First-principles data

monoclinic HfSn(PO4)2 (No. 5), non-spin-polarized by PBE -> energy of formation -2.43 eV/atom
tetragonal Al4BAs5 (No. 82) by HSEsol -> energy of formation -0.43 eV/atom